Calculated properties

Q: What does r2SCAN with HSE06 band edges give for a B-for-O substitution in t-zirconia (remark: an unsure finite-size correction; the host's gap may be too narrow)?
A: The transition level above valence band (+5/-3) is 4.42 eV and the transition level below conduction band (+5/-3) is 1.29 eV.

Task: estimate the dielectric-dependent range-separated hybrid r2SCAN result for Mo substitutional at the Hf site of freestanding single-layer 1T-HfSe2 (remark: a shallow level, mostly set by the cell's size; depends on the cell's size; such values missed their lab check).
Answer: transition level above valence band (0/-1) 0.53 eV, transition level below conduction band (0/-1) 1.52 eV and transition level relative to the vacuum level (0/-1) -5.96 eV

Task: estimate the r2SCAN+rVV10 with HSE06 band edges result for a Re-for-Mo substitution in 2H-molybdenum diselenide (remark: spin-orbit coupling matters here, and is left out; less sure for a partly filled d or f shell; a charge may not be stable).
Answer: transition level above valence band (0/-1) 1.36 eV and transition level below conduction band (0/-1) 0.03 eV

Task: estimate the rev-vdW-DF2 result for chlorine adatom on a free-standing trigonal-prismatic (2H) MoTe2 monolayer (remark: such values missed their lab check).
Answer: transition level above valence band (+1/0) 0.11 eV, transition level below conduction band (+1/0) 1.00 eV, transition level relative to the vacuum level (+1/0) -4.97 eV, transition level above valence band (0/-1) 0.34 eV, transition level below conduction band (0/-1) 0.77 eV and transition level relative to the vacuum level (0/-1) -4.74 eV

Q: What does DD-r2SCAN give for a Ti-for-Al substitution in wurtzite aluminum nitride in P63mc (in its lowest form at each charge) (remark: not checked against measurements)?
A: The transition level above valence band (0/-1) is 5.40 eV, the pressure coefficient of the transition level's height above the valence band (0/-1) is 18 meV/GPa and the pressure coefficient of the transition level's depth below the conduction band (0/-1) is 26 meV/GPa.

Q: What does HSE06 give for interstitial O in amorphous In-Ga-Zn oxide (In:Ga:Zn = 1:1:2) (at a site where it rests at charge 0 as a peroxide ion, with O bonded to Ga at 1.97 Å, Ga at 2.05 Å, and O bonded to Ga at 1.92 Å, Zn at 1.95 Å) (remark: a learned potential made the glass; not checked against measurements, and a related check on crystals missed; one site in one model; includes a lasting rearrangement of the glass)?
A: The transition level above valence band (0/-2) is 1.76 eV.

Task: estimate the r2SCAN result for a single Ni atom inserted into an amorphous SiN:H network with 20 at.% H (mean over cells' lowest sites) (remark: not checked against measurements; the glass is a bond-switching model; the guest binds to a flaw of the glass in some cells).
Answer: transition level above valence band (+2/+1) 0.75 eV and transition level above valence band (0/-1) 2.67 eV

Task: estimate the DD-r2SCAN result for a C-for-O substitution in ordered Hf0.5Zr0.5O2 in Pc (an ordered alloy, in its lowest form at each charge) (remark: not checked against measurements).
Answer: transition level above valence band (+3/+2) 3.34 eV, pressure coefficient of the transition level's height above the valence band (+3/+2) -12 meV/GPa and pressure coefficient of the transition level's depth below the conduction band (+3/+2) 26 meV/GPa

Q: What does DD-r2SCAN give for a Mg substitutional in diamond cubic silicon in Fd-3m (net spin 3 μB at charge +1 and 2 μB at charge 0) (remark: the spin is unsure)?
A: The transition level above valence band (+1/0) is 0.19 eV and the transition level below conduction band (+1/0) is 0.96 eV.
Measurements on Si (Fd-3m) find a defect level below the conduction band of 0.1075 eV (for Mg, donor, optical ionisation energy).

Task: estimate the HSE06 result for interstitial N in β-Si3N4 in P63/m (in its lowest form at each charge) (remark: not checked against measurements).
Answer: transition level above valence band (0/-1) 2.13 eV, pressure coefficient of the transition level's height above the valence band (0/-1) -25 meV/GPa and pressure coefficient of the transition level's depth below the conduction band (0/-1) 39 meV/GPa

Task: estimate the r2SCAN+rVV10 result for Cl on As's site in free-standing monolayer arsenene (buckled honeycomb) (remark: the same atoms are lower as another defect; such values missed their lab check).
Answer: transition level above valence band (0/-1) 1.60 eV, transition level below conduction band (0/-1) 0.31 eV and transition level relative to the vacuum level (0/-1) -4.06 eV

Task: estimate the r2SCAN result for a W-for-Sn substitution in tetragonal rutile tin dioxide (net spin 0 μB at charge +2 and 1 μB at charge +1) (remark: this method missed its lab check).
Answer: transition level above valence band (+2/+1) 1.31 eV and transition level below conduction band (+2/+1) 0.47 eV

Q: What does DD-r2SCAN give for the Mg-vacancy pair (Mg_Ga–V_N) in wurtzite gallium nitride (in its lowest form at each charge) (remark: its two charges lie on unlike sites or axes; not checked against measurements)?
A: The transition level above valence band (+2/0) is 0.95 eV, the pressure coefficient of the transition level's height above the valence band (+2/0) is -36 meV/GPa and the pressure coefficient of the transition level's depth below the conduction band (+2/0) is 73 meV/GPa.

Q: What does HSE06 give for interstitial O in amorphous In-Zn oxide (In:Zn = 1:1) (at a site where it rests at charge 0 as a peroxide ion, with O bonded to In at 2.19 Å, In at 2.23 Å, In at 2.30 Å, and O bonded to Zn at 1.99 Å, In at 2.27 Å) (remark: a learned potential made the glass; not checked against measurements, and a related check on crystals missed; one site in one model; includes a lasting rearrangement of the glass)?
A: The transition level above valence band (0/-2) is 1.13 eV.

Task: estimate the r2SCAN+rVV10 result for an adatom of Zr on free-standing monolayer 1T-ZrS2 (remark: such values missed their lab check).
Answer: transition level above valence band (+2/+1) 0.68 eV, transition level below conduction band (+2/+1) 0.86 eV, transition level relative to the vacuum level (+2/+1) -6.12 eV, transition level above valence band (+1/0) 1.10 eV, transition level below conduction band (+1/0) 0.44 eV and transition level relative to the vacuum level (+1/0) -5.70 eV

Q: What does DD-RSH-CAM give for a Sn-for-W substitution in 2H-tungsten diselenide in P63/mmc (remark: a charge may not be stable)?
A: The transition level above valence band (+1/0) is 0.07 eV and the transition level below conduction band (+1/0) is 1.44 eV.

Q: What does HSE06 give for a Ta-for-Al substitution in ordered In0.75Al0.25As in P-43m (an ordered alloy) (remark: spin-orbit coupling matters here, and is left out; less sure for a partly filled d or f shell)?
A: The transition level above valence band (+2/+1) is 0.47 eV, the transition level below conduction band (+2/+1) is 0.57 eV, the transition level above valence band (+1/0) is 0.82 eV and the transition level below conduction band (+1/0) is 0.21 eV.

Task: estimate the r2SCAN with HSE06 band edges result for a C-for-Ba substitution in rhombohedral barium titanate (remark: the host's gap is unsure).
Answer: transition level above valence band (+2/0) 3.32 eV and transition level below conduction band (+2/0) 0.64 eV

Q: What does HSE06 give for a substitutional nitrogen impurity (N_O) in amorphous In-Ga-Zn-O of composition In:Ga:Zn = 2:2:1 (at an O site originally bonded to Ga at 1.89 Å, In at 2.08 Å, In at 2.09 Å) (remark: a learned potential made the glass; not checked against measurements, and a related check on crystals missed; one site in one model)?
A: The transition level above valence band (+1/-1) is 2.03 eV.

Task: estimate the r2SCAN with HSE06 band edges result for interstitial Cr in β-MoSi2 in P6222 (remark: an unsure finite-size correction; a lower state may be missing; less sure for a partly filled d or f shell; a charge may not be stable; this method missed its lab check).
Answer: transition level above valence band (+2/+1) 0.07 eV, transition level below conduction band (+2/+1) 0.46 eV, transition level above valence band (+1/0) 0.19 eV, transition level below conduction band (+1/0) 0.35 eV, transition level above valence band (0/-1) 0.29 eV and transition level below conduction band (0/-1) 0.24 eV

Q: What does r2SCAN+rVV10 give for P substitutional at the Se site of freestanding single-layer 1T-ZrSe2 (remark: depends on the cell's size; one charge is never the lowest in HSE06 (negative U); such values missed their lab check)?
A: The transition level above valence band (+1/0) is -0.17 eV, the transition level below conduction band (+1/0) is 1.01 eV and the transition level relative to the vacuum level (+1/0) is -6.16 eV.

Task: estimate the r2SCAN+rVV10 result for N substitutional at the S site of freestanding single-layer 1T-SnS2 (remark: such values missed their lab check).
Answer: transition level above valence band (0/-1) 1.25 eV, transition level below conduction band (0/-1) 0.70 eV and transition level relative to the vacuum level (0/-1) -5.86 eV

Q: What does r2SCAN give for a B-for-Mg substitution in B1 magnesium oxide (in its lowest form at each charge) (remark: not checked against measurements)?
A: The transition level above valence band (+1/0) is 4.74 eV, the pressure coefficient of the transition level's height above the valence band (+1/0) is -6 meV/GPa and the pressure coefficient of the transition level's depth below the conduction band (+1/0) is 67 meV/GPa.

Task: estimate the DD-RSH-CAM result for Sb on Al's site in alpha-AlF3 in R-3c (remark: the host's gap may be too wide).
Answer: transition level above valence band (-3/-4) 14.36 eV and transition level below conduction band (-3/-4) 1.15 eV

Task: estimate the HSE06 result for an Au-for-Hf substitution in baddeleyite-type hafnium oxide (remark: spin-orbit coupling matters here, and is left out; less sure for a partly filled d or f shell; a charge may not be stable; the host's gap may be too narrow).
Answer: transition level above valence band (-1/-2) 3.37 eV, transition level below conduction band (-1/-2) 2.31 eV, transition level above valence band (-2/-3) 3.61 eV and transition level below conduction band (-2/-3) 2.07 eV

Q: What does DD-RSH-CAM give for a P-for-O substitution in ferroelectric lithium tantalate (remark: this method missed its lab check)?
A: The transition level above valence band (+3/-1) is 4.85 eV and the transition level below conduction band (+3/-1) is 1.78 eV.

Q: What does HSE06 give for a K-for-Mo substitution in 2H-molybdenum disulfide (remark: not converged with the cell's size)?
A: The transition level above valence band (0/-1) is 0.28 eV and the transition level below conduction band (0/-1) is 1.17 eV.

Task: estimate the HSE06 result for Si on an outer site of N in free-standing monolayer MoSi2N4 (remark: a shallow level, mostly set by the cell's size; depends on the cell's size; such values missed their lab check).
Answer: transition level above valence band (0/-1) 0.44 eV, transition level below conduction band (0/-1) 1.84 eV and transition level relative to the vacuum level (0/-1) -5.36 eV

Task: estimate the G0W0 from r2SCAN + r2SCAN relaxation energies result for Ni on Ti's site in rutile TiO2 in P42/mnm (remark: less sure for a partly filled d or f shell; the host's gap is unsure; not converged with the cell's size; not checked against measurements).
Answer: transition level above valence band (0/-1) 0.89 eV

Task: estimate the r2SCAN result for interstitial O in amorphous In-Ga-Zn oxide (In:Ga:Zn = 3:1:1) (at a site where it rests at charge 0 as a peroxide ion, with O bonded to Zn at 1.97 Å, Ga at 2.04 Å, and O bonded to In at 2.09 Å, In at 2.19 Å) (remark: a learned potential made the glass; not checked against measurements, and a related check on crystals missed; one site in one model).
Answer: transition level above valence band (0/-2) 0.85 eV

Task: estimate the HSE06 result for a Ca-for-In substitution in ordered In0.125Al0.875N in Cm (an ordered alloy) (remark: a lower state may be missing; the host's gap may be too narrow; not checked against measurements).
Answer: transition level above valence band (+1/0) 0.46 eV, transition level below conduction band (+1/0) 4.09 eV, transition level above valence band (0/-1) 1.15 eV and transition level below conduction band (0/-1) 3.40 eV

Task: estimate the rev-vdW-DF2 result for vanadium on W's site beside C on S's site in free-standing monolayer 2H-WS2 (remark: such values missed their lab check).
Answer: transition level above valence band (+1/0) -0.25 eV, transition level below conduction band (+1/0) 2.11 eV, transition level relative to the vacuum level (+1/0) -6.18 eV, transition level above valence band (0/-1) 0.65 eV, transition level below conduction band (0/-1) 1.21 eV and transition level relative to the vacuum level (0/-1) -5.28 eV